{"compound": "InAl2As3", "space_group": "P3m1, #156", "system": "under uniaxial strain of +1.6% in the [0001] direction", "method": "DFT-PBEsol", "remark": "without LO-TO splitting", "highest-frequency Γ mode without LO–TO splitting [1/cm]": 356}
{"compound": "Hf4Zr2NbN7", "space_group": "C2/m, #12", "system": "under uniaxial strain of +3% in the [001] direction", "method": "DFT-PBE", "mean density of states in a window of roughly ±0.4 eV centred on EF [states/eV per atom]": 0.337, "strain energy [meV atom⁻¹]": 9.433, "applied uniaxial stress (σ > 0 for tension) [GPa]": 8.870}
{"compound": "KLiBi2O6", "space_group": "R32, #155", "system": "uniaxial ε_[1-100] = -3%, ε⊥ = 0", "method": "DFT-PBEsol", "average nearest-neighbour interatomic distance [Å]": 2.132, "minimum distance from Bi to its nearest neighbors [Å]": 2.080, "maximum first-shell Bi–neighbour separation r_max [Å]": 2.136}
{"compound": "K2TaBiO6", "space_group": "Amm2, #38", "method": "r2SCAN+D3(BJ)-ATM", "remark": "doubtful", "mean density of states in a window of roughly ±0.2 eV centred on EF [states/eV per atom]": 0.073}
{"compound": "Cs6ZnSnS6", "space_group": "Cm, #8", "method": "DFT-PBEsol", "minimum distance from Sn to its nearest neighbors [Å]": 2.387, "maximum first-shell Sn–neighbour separation r_max [Å]": 2.418}
{"compound": "TbCo4B4", "space_group": "P42/nmc, #137", "method": "DFT-PBE", "ΔHf [eV/atom]": -0.5}
{"compound": "PbSnBi2", "space_group": "R3m, #160", "system": "2 GPa", "method": "DFT (LDA)", "remark": "doubtful", "unit-cell parameter c [Å]": 23.43}
{"compound": "Bi2VSbO8", "space_group": "I-4, #82", "method": "PET-OMAD-S (machine-learned potential)", "remark": "without LO-TO splitting", "highest-frequency Γ mode without LO–TO splitting [1/cm]": 757}
{"compound": "Co2AgCu", "space_group": "P-6m2, #187", "method": "SevenNet-0 (machine-learned potential)", "bulk elastic modulus [GPa]": 145}
{"compound": "CuRu2P2I2", "space_group": "F-43m, #216", "system": "uniaxial ε_[111] = +1%, ε⊥ = 0", "method": "RPBE", "mean density of states in a window of roughly ±0.4 eV centred on EF [states/eV per atom]": 0.439}
{"compound": "3C-SiC", "space_group": "F-43m", "experimental value": "smallest direct gap 6.0 eV (cubic, 300 K)", "method": "RPBE", "calculated direct band gap [eV]": 4.562}
{"compound": "In4S3Se3", "space_group": "R32, #155", "system": "(10-10) biaxial strain, ε = -1.2%", "method": "DFT (r2SCAN)", "calculated Eg [eV]": 0.3}